{"compound": "TlCaTeBr", "space_group": "R3m", "method": "r2SCAN+rVV10", "calculated E_g^dir (with SOC) [eV]": 2.47}
{"compound": "Hg2As2O7", "space_group": "P-1, #2", "method": "DFT-r2SCAN", "calculated E_g^dir (with SOC) [eV]": 1.61}
{"compound": "Rb2Au2ZrTe4 (rubidium gold zirconium telluride)", "space_group": "C222, #21", "method": "r2SCAN+rVV10", "calculated E_g^dir (with SOC) [eV]": 1.51}
{"compound": "Ba2YTaS6", "space_group": "Fm-3m", "method": "r2SCAN+rVV10", "calculated E_g^dir (with SOC) [eV]": 0.73}
{"compound": "NaY2PaSe6 (sodium yttrium protactinium selenide)", "space_group": "R3, #146", "method": "r2SCAN+rVV10", "calculated E_g^dir (with SOC) [eV]": 1.75}
{"compound": "CsLiIn2I8 (cesium lithium indium iodide)", "space_group": "P-3, #147", "method": "r2SCAN+rVV10", "calculated E_g^dir (with SOC) [eV]": 2.54}
{"compound": "K2BiInO4 (potassium bismuth indium oxide)", "space_group": "P2/m, #10", "method": "DFT-r2SCAN", "calculated E_g^dir (with SOC) [eV]": 2.38}
{"compound": "BaHgP2O7", "space_group": "P-1, #2", "method": "DFT-r2SCAN", "calculated E_g^dir (with SOC) [eV]": 2.81}
{"compound": "CsAuSiS3", "space_group": "C2/m, #12", "method": "r2SCAN+rVV10", "calculated E_g^dir (with SOC) [eV]": 2.47}
{"compound": "K2MgI4", "space_group": "P21/m", "method": "r2SCAN+rVV10", "calculated E_g^dir (with SOC) [eV]": 4.04}
{"compound": "Na2ZnPo2", "space_group": "Ibam", "method": "r2SCAN+rVV10", "calculated E_g^dir (with SOC) [eV]": 0.73}
{"compound": "Rb4PbBr6 (rubidium lead bromide)", "space_group": "R-3c, #167", "method": "r2SCAN+rVV10", "calculated E_g^dir (with SOC) [eV]": 3.43}
{"compound": "Cs6SI2Br2", "space_group": "C2/m, #12", "method": "r2SCAN+rVV10", "calculated E_g^dir (with SOC) [eV]": 2.04}
{"compound": "Tl2SnClF5", "space_group": "I4mm", "method": "r2SCAN+rVV10", "calculated E_g^dir (with SOC) [eV]": 4.26}
{"compound": "C16H14F6N4O6S2Te2", "space_group": "P-1", "method": "r2SCAN+rVV10", "calculated E_g^dir (with SOC) [eV]": 1.57}
{"compound": "YInI6 (yttrium indium iodide)", "space_group": "C2, #5", "method": "r2SCAN+rVV10", "calculated E_g^dir (with SOC) [eV]": 1.73}
{"compound": "Cs3Pb2I4Cl3", "space_group": "Imm2", "method": "r2SCAN+rVV10", "calculated E_g^dir (with SOC) [eV]": 1.37}